Calculated properties

crystal & space group & case & theory & remark & result \\
\hline
La2YAu2Zn2Si4 & Immm & 197Au Mössbauer spectrum & DFT-r2SCAN & - & nuclear quadrupole splitting of Au -1.28 mm/s; electric field gradient V$_{zz}$ at Au -11.9 ×10²¹ V/m²; (V$_{xx}$ − V$_{yy}$)/V$_{zz}$ at the Au site 0.32 \\
Y2Ag3Au2 & Cmmm & 197Au Mössbauer spectrum & DFT-r2SCAN & - & nuclear quadrupole splitting of Au 3.88 mm/s; electric field gradient V$_{zz}$ at Au 32.1 ×10²¹ V/m²; (V$_{xx}$ − V$_{yy}$)/V$_{zz}$ at the Au site 0.96 \\
AlFe$_{5}$ & Cmmm, no. 65 & - & DFT-r2SCAN & elastically unstable & single-crystal elastic constant C66 -15.8 GPa \\
AuNb$_{2}$Ru & P4/mmm, no. 123 & - & DFT-r2SCAN & - & electric field gradient V$_{zz}$ at Au -8.99 ×10²¹ V/m²; (V$_{xx}$ − V$_{yy}$)/V$_{zz}$ at the Au site 0.00; size of the Au NMR quadrupolar coupling C$_{Q}$ 119 MHz; highest NQR transition frequency for Au 59.5 MHz \\
PtRh$_{2}$Y$_{3}$Zn$_{3}$ & P$\bar{6}$2m, no. 189 & - & DFT-r2SCAN & - & electric field gradient V$_{zz}$ at Pt 3.18 ×10²¹ V/m²; (V$_{xx}$ − V$_{yy}$)/V$_{zz}$ at the Pt site 0.00 \\
Rb6CrF12 & P-1 & - & DFT-r2SCAN & - & on-site magnetic moment m_Cr 1.60 μ_B \\
Cl$_{3}$La$_{3}$Os & P2$_{1}$/m, no. 11 & - & r2SCAN+rVV10 & - & electric field gradient V$_{zz}$ at Os 26.3 ×10²¹ V/m²; (V$_{xx}$ − V$_{yy}$)/V$_{zz}$ at the Os site 0.64; size of the Os NMR quadrupolar coupling C$_{Q}$ 546 MHz; highest NQR transition frequency for Os 291 MHz \\
Ruddlesden-Popper Sr3Fe2O6 & I4/mmm & - & r2SCAN+SOC & - & MAE/V -0.41 MJ/m³; magnetic anisotropy ΔE -0.19 meV per magnetic atom \\
CoHfPtRh & Pmmm, no. 47 & - & r2SCAN+SOC & - & MAE/V 0.84 MJ/m³; magnetic anisotropy ΔE 0.31 meV per magnetic atom; anisotropy field B$_{a}$ 6.3 T; dimensionless magnetic hardness (κ) 3.06; BH_max limit 22 kJ/m³ \\
ErIr3B2 & P6/mmm & - & DFT-HSE06 & - & intrinsic Seebeck coefficient at 300 K -4 uV/K; intrinsic Seebeck coefficient at 600 K -9 uV/K; intrinsic Seebeck coefficient at 900 K -14 uV/K \\
B$_{4}$In$_{5}$Ir$_{9}$ & P$\bar{6}$2m, no. 189 & - & DFT-r2SCAN & - & electric field gradient V$_{zz}$ at B -0.18 ×10²¹ V/m²; size of the B NMR quadrupolar coupling C$_{Q}$ 0.179 MHz; highest NQR transition frequency for B 0.090 MHz \\
Ir$_{4}$P$_{2}$SnSr & P4/mmm, no. 123 & - & DFT-r2SCAN & - & size of the Ir NMR quadrupolar coupling C$_{Q}$ 429 MHz; highest NQR transition frequency for Ir 225 MHz \\
HgCd4Te5 & R3m & holes & r2SCAN+SOC & The undoped crystal's own electrons and holes change the coefficient by 10 μV/K or more up to 10¹⁸ per cm³ at 600 K and up to 10¹⁹ at 900 K, and the second set's often at heavier doping and lower temperature too. Those values, of which some even have their sign reversed, hang on the gap, and on giving electrons and holes the same relaxation time. r2SCAN usually makes a gap too narrow. HSE06 gives these bands a gap of 0.75 eV & (S²σ/τ)_max at T = 900 K subject to abs(S) ≥ 100 μV/K 17 ×10¹⁰ W/(m K² s) \\
InY$_{3}$Zn$_{2}$ & P4/mmm, no. 123 & - & DFT-r2SCAN & - & formation enthalpy -0.5 eV/atom \\
Ti2Fe2IrPtGa2 & P-4m2 & - & DFT-r2SCAN & - & size of the Ir NMR quadrupolar coupling C$_{Q}$ 59.3 MHz; highest NQR transition frequency for Ir 29.7 MHz; electric field gradient V$_{zz}$ at Pt 3.76 ×10²¹ V/m²; (V$_{xx}$ − V$_{yy}$)/V$_{zz}$ at the Pt site 0.81 \\
Cd$_{2}$GeP$_{4}$Si & I$\bar{4}$, no. 82 & - & DFT-r2SCAN & - & effective mass of the hole polaron 0.39 m₀ \\